| compound | space group | system | method | mean screening shift of C 1s [eV] |
|---|---|---|---|---|
| ZnH2C4O6 | C2 | element: C | r2SCAN meta-GGA | 1.99 |